[r²SCAN] orthorhombic CrCo2Ni6 in Fmmm: quadrupole coupling size (Co) = 18.0 MHz, highest NQR line (Co) = 3.83 MHz
[r²SCAN] orthorhombic Ca3Au3Zn2 in Cmcm: colour CIELAB (L*) = 85, colour CIELAB (a*) = 2, colour CIELAB (b*) = 1, colour CIELAB (C*) = 3
[r²SCAN] cubic U3Pt3Sb4 in I-43d: mean Bader charge (U) = 1.69 e, mean Bader charge (Pt) = -1.35 e, mean Bader charge (Sb) = -0.25 e
[r²SCAN] Ti6Sn2N in P-3m1: field gradient Vzz (Ti) = -4.37 ×10²¹ V/m², field gradient's asymmetry (Ti) = 0.92, quadrupole coupling size (Ti) = 26.1 MHz, highest NQR line (Ti) = 5.09 MHz, field gradient Vzz (Sn) = 0.72 ×10²¹ V/m², field gradient's asymmetry (Sn) = 0.00
[r²SCAN] monoclinic PaTcIn in C2/m: volume = 22.1 Å³/atom
[r²SCAN] orthorhombic V2Pd3Pt in Pmm2: mean Bader charge (V) = 1.19 e, mean Bader charge (Pd) = -0.52 e, mean Bader charge (Pt) = -0.83 e
[r2SCAN+U] trigonal MgCoSnF6 in P312: formation energy = -2.81 eV/atom
[r2SCAN+rVV10] triclinic C17H14O3S in P-1: electron density of states mass = 6.4 m_e, effective density of conduction states at 300 K = 4.1e+20 per cm³, distance to the next conduction band = 0.04 eV, hole mass = 3.6 m_e, hole density of states mass = 3.2 m_e, effective density of valence states at 300 K = 1.4e+20 per cm³